Within HSE06, the (100) surface of ZrTaCoSi2 (space group I-4m2) (3.8 Å film) is found to have a magnetization M of 0.36 Bohr magnetons per atom.
The (001) surface of FeRh2Al8 (space group Immm) (5.3 Å film) was studied in r2SCAN (remark: not the ground state; doubtful), where its magnetization M equals 0.08 Bohr magnetons per atom.
The (001) surface of TaTiO4 (space group P2/c, #13) (7.5 Å film) was studied in r2SCAN, where its magnetization M equals 0.17 Bohr magnetons per atom.
Within LDA, the (101) surface of Ir2V (space group I4_1/amd, #141) (7.4 Å film) is found to have a magnetization M of 0.00 Bohr magnetons per atom.
Within mBEEF, Ni5PtPd2 (space group Cmmm, #65) is found to have a magnetization M of 0.65 Bohr magnetons per atom.
Within LDA, a (111) slab of CmPd3 (about 7 Å thick, with Zr for the outermost Cm) is found to have a magnetization M of 0.58 Bohr magnetons per atom.
The (100) surface of V2WO6 (space group P4_2/mnm, #136) (9.3 Å film) was studied in r2SCAN (remark: doubtful: the run may have ended in a false, metastable or unconverged electronic or spin state), where its magnetization M equals 0.44 Bohr magnetons per atom.
Within HSE06+D3(BJ), AgP2VS6 (space group P2/c, #13) (remark: not the ground state) is found to have a magnetization M of 0.20 Bohr magnetons per atom.
Within PBEsol, the (10-10) surface of Ir5Co (space group P-62m) (4.0 Å film) (remark: not the ground state; doubtful) is found to have a magnetization M of 0.53 Bohr magnetons per atom.
Within HSE06, the (010) surface of HfTiV2O8 (space group Cmmm) (9.9 Å film) is found to have a magnetization M of 0.17 Bohr magnetons per atom.
GaZnPu (space group Imma, #74) was studied in PBEsol, where its magnetization M equals 1.77 Bohr magnetons per atom.
The (100) surface of NiPdFe2 (space group I4/mmm, #139) (3.6 Å film) was studied in r2SCAN, where its magnetization M equals 1.88 Bohr magnetons per atom.